Computed values

At the HSE06 hybrid DFT level, NdPO4 (space group P6222, #180) (remark: 4f levels left out) shows a calculated lowest direct bandgap of 7.03 eV.

According to HSE06 hybrid DFT, AgHg2GaS4 (space group I-4) has a calculated lowest direct bandgap of 1.11 eV and a calculated band gap including spin-orbit coupling of 1.09 eV.

In experiments on CdPo (F-43m), the density is 7.2 g/cm³ (sphalerite). At the HSE06 hybrid DFT level, CdPo (space group F-43m, #216) shows a calculated lowest direct bandgap of 0.14 eV, a calculated band gap including spin-orbit coupling of 0.00 eV, a ρ_calc of 6.92 g/cm³ and an energy above the convex hull of competing phases of -224 meV per atom.

At the r2SCAN meta-GGA level, TaIrO4 (space group I41md, #109) shows a calculated lowest direct bandgap of 1.40 eV.

According to HSE06 hybrid DFT, GeO (space group P212121, #19) has a calculated lowest direct bandgap of 1.70 eV.

At the HSEsol level, GaVF6 (space group R-3) shows a calculated lowest direct bandgap of 3.59 eV, a calculated band gap including spin-orbit coupling of 3.53 eV and a ρ_calc of 3.99 g/cm³.

Experiment gives CuSbSe2 (Pnma) a band gap of 1.09 eV. At the HSE06 hybrid DFT level, příbramite (CuSbSe2) shows a calculated lowest direct bandgap of 1.24 eV and a calculated band gap including spin-orbit coupling of 1.14 eV.

At the HSE06 hybrid DFT level, Ga2Zn2O5 (space group R3m, #160) shows a calculated lowest direct bandgap of 2.98 eV and a calculated band gap including spin-orbit coupling of 2.97 eV.

According to HSE06 hybrid DFT, ordered Mg0.5Hg0.5Te (space group R3m, #160) has a calculated lowest direct bandgap of 0.99 eV and a calculated band gap including spin-orbit coupling of 0.69 eV.

According to HSE06 hybrid DFT, monoclinic ScBiO3 has a calculated lowest direct bandgap of 3.99 eV.

According to HSE06 hybrid DFT, CuGaTeS (space group Cc) has a calculated lowest direct bandgap of 1.69 eV.

According to HSE06 hybrid DFT, InMg2AgTe4 (space group I-42m, #121) has a calculated lowest direct bandgap of 2.01 eV and a calculated band gap including spin-orbit coupling of 1.75 eV.